Computed values

[SCAN] Al2GaN3(10-10) surface (P31m), 14.1 Å thick (remark: doubtful: it includes the strain energy of another functional's geometry): surface energy = 2.27 J/m2
[HSE06] AlC4TiV2 (C2/m): calculated band gap = 0.00 eV
[HSE06] InNiSc2(110) surface (P4/mmm), 11.2 Å thick: calculated band gap = 0.00 eV
[LDA] AuFe2Pt(110) surface (P4/mmm), 3.8 Å thick: net moment = 1.66 μB/atom
[r²SCAN] AlCu4Zn (C2/m), gallium at the zinc position (GaZn), substitution level 1/6 (remark: doubtful): density of states within about 0.4 eV of the Fermi level = 0.254 states/eV per atom
[r²SCAN] GaTiZn, (11-20) slab, thickness ~8 Å, Al replacing the outermost Ga atoms: calculated band gap = 0.00 eV
[BEEF-vdW] Al2CuPt3 (P4/mmm): density of states within about 0.4 eV of the Fermi level = 0.313 states/eV per atom
[r²SCAN] Ag2Cu3In (P3m1), nickel at the silver position (NiAg) (site 3 of 4), substitution level 1/16 (remark: doubtful): substitution energy = 0.53 eV
[r²SCAN] Ni2Si2TaTi (Amm2), neutral missing silicon atom (VSi) (14-fold site), 24-atom supercell: density of states within about 0.4 eV of the Fermi level = 0.613 states/eV per atom
[PBEsol] Au8AgIn2 (Immm): energy of formation = -0.10 eV/atom
[MACE-MPA-0 (machine-learned potential)] Ba2BiCu3O6(101) surface (P4/mmm), 7.3 Å thick: surface energy = 0.60 J/m2
[r²SCAN] ZnIn2SnAs4 (I-42m): lattice constant a = 5.991 Å, lattice constant c = 11.98 Å
[rev-vdW-DF2] As4CuHf2 (P-4m2), neutral arsenic-on-copper antisite defect (AsCu), supercell size: 28 atoms, reference: pure elements (remark: doubtful: it includes the strain energy of another functional's geometry): defect formation energy = 2.42 eV
[r²SCAN+SOC] CsCaSbCl6 (P312): calculated smallest direct gap = 3.594 eV
[HSE06] PtRu4Sc5 (P4/mmm): calculated band gap = 0.00 eV
[LAK] LiMgPtSb (F-43m), neutral platinum-on-antimony antisite defect (PtSb), 32-atom supercell: density of states within about 0.4 eV of the Fermi level = 0.188 states/eV per atom
[LDA] V (Im-3m): density of states within about 0.4 eV of the Fermi level = 1.586 states/eV per atom
[PBEsol] Ag5MgY2 (I4/mmm): density of states within about 0.4 eV of the Fermi level = 0.557 states/eV per atom
[HSE12s] CrMn2Si (Fm-3m): density of states within about 0.4 eV of the Fermi level = 0.143 states/eV per atom
[HSE06] Ge2HfNi(100) surface (P4/nmm), 5.7 Å thick: calculated band gap = 0.00 eV
[PBEsol] AsAuTe(100) surface (C2/m), 11.9 Å thick: work function = 4.64 eV
[HSE06] Ge7Sn5 (P3), arsenic at the germanium position (AsGe) (next to 1 Ge and 3 Sn), substitution level 1/21: density of states within about 0.4 eV of the Fermi level = 0.169 states/eV per atom
[LDA] Br3FeTl(001) surface (Pnma), 15.1 Å thick: net moment = 0.80 μB/atom
[optB88-vdW] AgInSn(11-20) surface (R3m), 5.0 Å thick (remark: doubtful: it includes the strain energy of another functional's geometry): surface energy = 0.49 J/m2